| Crystal | Symmetry | System | Functional | Remark | Result |
|---|---|---|---|---|---|
| IrRhPd | P-3m1 | (10-10) surface, 9.4 Å film | HSE03 | - | DOS within ~0.2 eV of E$_F$ 1.022 states/eV per atom |
| Al$_7$P$_6$As | Imm2, No. 44 | Mg dopant on an Al site (site 1 of 4), substitution level 1/14 | r2SCAN+D3(BJ)-ATM | doubtful: the moment doesn't fit the electron count, so bands are partly filled on this k-mesh | total spin magnetic moment of the cell 0.630 μ_B; maximum atom-resolved spin moment 0.096 μ_B |
| InTi$_3$ | Pm$\bar{3}$n, No. 223 | Mg dopant on an In site, substitution level 1/8 | MS-PBEl | - | DOS within ~0.4 eV of E$_F$ 1.358 states/eV per atom |
| TiNbCo4 | C2/m | neutral N interstitial, 36-atom cell | DFT (PBEsol) | - | DOS within ~0.4 eV of E$_F$ 1.227 states/eV per atom |
| Ga$_3$Sc$_2$YN$_6$ | C2/m, No. 12 | neutral vacancy on the Ga sublattice (site 1 of 2), relative to the pure elements, supercell of 36 atoms | DFT (PBEsol) | doubtful | defect formation energy 5.58 eV |
| AgSn4 | C2/m | neutral Ag vacancy, 30-atom cell, Sn-rich | DFT (PBEsol) | - | defect formation energy 0.29 eV |
| W$_2$SeTe$_3$ | P2$_1$/m, No. 11 | sheet, 1-layer | vdW-DF2 | doubtful | ionisation energy 5.18 eV |
| Ge$_2$TeSe$_6$ | C2/m, No. 12 | - | DFT-LDA | doubtful: it includes the strain energy of another functional's geometry | formation energy from the elements -0.09 eV per atom |
| PtTiBa | P4/nmm, No. 129 | - | PET-MAD-S 1.6 (machine-learned potential) | - | volume per atom 26.6 Å3/atom |
| SbPS4 | C2221 | - | SevenNet-l3i5+D3(BJ) (machine-learned potential) | without LO-TO splitting | ω$_{max}$(Γ) 544 1/cm |
| Al$_4$Ga$_4$As$_7$Sb | Cm, No. 8 | - | r2SCAN meta-GGA | - | length of lattice vector a 26.54 Å; unit cell dimension b 4.057 Å; c-axis lattice parameter 7.024 Å |
| Ge2Sn2SeSTe2 | Pm | - | PET-OMAD-S (machine-learned potential) | - | volume per atom 25.7 Å3/atom |
| thallium tin trichloride | R3c, No. 161 | - | AM05 | - | calculated largest gap near E$_F$ 2.728 eV; calculated energy separation between the highest filled and lowest empty states 2.728 eV |
| Na2MgSnSe4 | I-4 | Li substituting for Na (site 1 of 2), 1 in 8 | DD-PBE0 | - | calculated largest gap near E$_F$ 3.175 eV; calculated energy separation between the highest filled and lowest empty states 3.175 eV |
| InZn$_7$Ca$_2$ | P$\bar{4}$m2, No. 115 | - | DFT (PBEsol) | - | bulk modulus B$_0$ 61 GPa |
| Ca2MnO3 | Immm | - | MACE-MPA-0 (machine-learned potential) | - | modulus of rigidity (Hill average) 68.01 GPa; Hill-averaged Young's modulus 170.8 GPa; ν$_{VRH}$ 0.256; polycrystalline longitudinal sound velocity 7.344 km s⁻¹; transverse wave speed c$_T$ in a polycrystalline solid 4.208 km s⁻¹; Debye temperature from elastic wave velocities 589.0 K |